According to vdW-DF, M-YTaO4 (space group C2/c) has an E − E(P-4m2) of -254.9 meV atom⁻¹.